DFT results

- shorted Hf0.5Zr0.5O2-based FeCAP (Pca21 phase, (111) orientation) with Ir(111) electrodes, 6 cation planes thick, ordered alloy, fcc Ir strained to fit the film, abrupt single-domain model, polarization counted from cubic fluorite, with 1/2 O removed and 1/2 F added for each outermost cation at its top interface, at the bottom electrode: RPBE on r2SCAN+rVV10 geometries (remark: the same calculation in r2SCAN+rVV10 missed its lab check; includes any change in the interface's bonding) ΔφBn on switching P from pointing toward the electrode to pointing away from it -0.17 eV
- zero-bias MIM junction of FE Hf0.5Zr0.5O2(111) (Pca2_1) with Ru(0001) on both sides, 6 cation planes thick, ordered alloy, hcp Ru strained to fit the film, abrupt single-domain model, polarization counted from cubic fluorite, with Pt in place of the metal of the electrode's first plane at its top interface, at the bottom electrode: r2SCAN+rVV10 (remark: this method missed its lab check; includes any change in the interface's bonding) ΔφBn on switching P from pointing toward the electrode to pointing away from it -0.23 eV, screening length λ_eff -0.032 angstrom